Formula & Symmetry & Case & lab value & Theory & Remark & Result \\
\hline
trigonal Au$_{7}$In$_{6}$Sb$_{2}$ & P$\bar{3}$m1 & neutral oxygen at an interstitial site, vs. pure elements, 45 atoms/cell & - & r2SCAN & - & defect formation energy -1.6 eV \\
triclinic Al$_{2}$Ga$_{2}$Se$_{5}$Te & P1 & - & - & sX-LDA & - & calculated band gap 1.5 eV \\
cubic AuMoTi$_{2}$ (110) & Fm$\bar{3}$m & t$_{film}$ = 11.1 Å & - & HSE06 & - & density of states within about 0.2 eV of the Fermi level 0.570 states/eV per atom \\
Ag3Cu & P-6m2 & (11-20) surface, 5.6 Å film & - & HSEsol & - & calculated band gap 0.0 eV \\
hexagonal GaHfNi & P$\bar{6}$2m & lithium substitutional on gallium, 1 out of 9 & - & HSE06 & - & density of states within about 0.4 eV of the Fermi level 0.332 states/eV per atom \\
orthorhombic As$_{4}$CoNi$_{3}$Y$_{2}$ & C222 & tin substitutional on arsenic (site 3 of 3), 1 out of 12 & - & r2SCAN & - & density of states within about 0.4 eV of the Fermi level 0.348 states/eV per atom; spin polarisation near the Fermi level 1.60 %; net spin moment of the cell 4.116 μB; largest spin moment on one atom 1.386 μB \\
wolframite-type scandium orthotantalate & - & niobium substitutional on scandium, 1 out of 4 & - & r2SCAN+D3(BJ) & - & substitution energy 4.5 eV \\
orthorhombic AlCaGaZn$_{2}$ (100) & Imm2 & t$_{film}$ = 6.1 Å & - & MACE-MPA-0 (machine-learned potential) & - & surface energy 0.9 J/m² \\
TiS3 & P21/m & Lu substituting for Ti, 1 in 8 & - & r2SCAN+D3(BJ) & - & lattice constant a 5.011 Å; lattice constant b 3.423 Å; lattice constant c 8.895 Å; mean distance from the doped site to its 8 nearest neighbours 2.691 Å; change in volume per atom 2.807 % \\
monoclinic HfSTe$_{3}$W & Cm & - & - & LDA & - & calculated band gap 0.0 eV \\
CaAgAuGeS4 & C2 & - & - & SCAN+rVV10 & doubtful: it includes the strain energy of another functional's geometry & energy of mixing from CaAg2GeS4 and CaAu2GeS4 in the I222 structure 6.162 meV/atom \\
cubic MgRu$_{2}$Ta & Fm$\bar{3}$m & hafnium substitutional on tantalum, 12.5% Hf-doped & - & PBEsol & - & density of states within about 0.4 eV of the Fermi level 0.753 states/eV per atom \\
tetragonal Ir$_{2}$NiO$_{6}$ (001) & P4$_{2}$/mnm & t$_{film}$ = 13.9 Å & - & BEEF-vdW & - & density of states within about 0.2 eV of the Fermi level 0.529 states/eV per atom; spin polarisation near the Fermi level -4.78 %; largest spin moment on one atom 1.316 μB \\
tetragonal Ag$_{4}$CuZn$_{5}$ (101) & P4/mmm & t$_{film}$ = 11.5 Å & - & HSE06 & - & calculated band gap 0.0 eV \\
rhombohedral CsI$_{5}$Rb$_{4}$ (11$\bar{2}$0) & R$\bar{3}$m & t$_{film}$ = 10.4 Å & - & SG4 & - & calculated band gap 3.5 eV \\
monoclinic FeSSe (010) & P2$_{1}$/c & t$_{film}$ = 13.8 Å & - & r2SCAN+rVV10 & - & electron affinity 4.8 eV \\
Ca2CdAsSb & Cmc21 & Al substituting for Cd, 1 in 6 & - & vdW-DF2 & doubtful & substitution energy 0.2 eV \\
rhombohedral AlPdY$_{4}$Zn$_{2}$ & R$\bar{3}$m & - & - & r2SCAN+SOC & - & density of states within about 0.2 eV of the Fermi level 0.575 states/eV per atom \\
B2 MnPd & Pm$\bar{3}$m & - & MnPd (CuAuI type, P4/mmm): ordered moment 4.4 μB (for Mn, 298 K, neutron diffraction) & r2SCAN & - & density of states within about 0.4 eV of the Fermi level 0.481 states/eV per atom; largest spin moment on one atom 4.107 μB \\
rhombohedral Ag$_{2}$BaGa$_{4}$Pd & R$\bar{3}$m & - & - & MACE-MPA-0 (machine-learned potential) & - & lowest optical phonon at the zone centre (negative if imaginary) 42.77 cm⁻¹ \\
At$_{2}$Sn & - & aluminum substitutional on tin in a sheet, 1 out of 12 & - & SOGGA & - & net spin moment of the cell 1 μB; largest spin moment on one atom 0.204 μB \\
TaNbN & P-3m1 & neutral Nb interstitial, 24-atom cell & - & r2SCAN & - & density of states within about 0.4 eV of the Fermi level 0.478 states/eV per atom \\
BaSrPdGa & R3m & (11-20) surface, 6.7 Å film & - & N12-SX & - & calculated band gap 0.0 eV \\
hexagonal S$_{2}$TeZn$_{3}$ (10$\bar{1}$0) & P6$_{3}$mc & t$_{film}$ = 6.8 Å & - & PBEsol & - & electron affinity 4.0 eV \\
cubic GaRh$_{3}$ (111) & Pm$\bar{3}$m & t$_{film}$ = 6.6 Å & - & r2SCAN & - & density of states within about 0.2 eV of the Fermi level 1.102 states/eV per atom \\
Zn3Se2Te & P3m1 & - & - & r2SCAN & - & lattice constant a 4.109 Å; lattice constant c 20.24 Å \\
Cu2ZnSnSe4 & I-42m & Mn substituting for Cu, 1 in 8 & - & PBEsol & - & substitution energy 0.3 eV \\
monoclinic B$_{4}$Mo$_{3}$V$_{3}$ & C2 & manganese substitutional on vanadium (12-fold site), 1 out of 9 & - & PBEsol & - & density of states within about 0.4 eV of the Fermi level 0.470 states/eV per atom; spin polarisation near the Fermi level 2.89 %; net spin moment of the cell 2.08 μB; largest spin moment on one atom 1.704 μB \\
tetragonal La$_{4}$Ni$_{3}$Sb$_{8}$ & P$\bar{4}$m2 & neutral vacancy on the antimony sublattice (site 3 of 4), 30-atom supercell & - & HSEsol & - & density of states within about 0.4 eV of the Fermi level 0.479 states/eV per atom \\
hexagonal AgGa$_{3}$PdRhY$_{3}$ & P$\bar{6}$ & - & - & r2SCAN & - & energy of formation -0.8 eV per atom \\
monoclinic CoCu$_{2}$ (001) & P2/m & t$_{film}$ = 18.5 Å & - & HSEsol & doubtful: it includes the strain energy of another functional's geometry & surface energy 1.9 J/m² \\
monoclinic Al$_{2}$InSb$_{3}$ (100) & C2 & t$_{film}$ = 13.3 Å & - & MS-PBEl & - & electron affinity 3.9 eV \\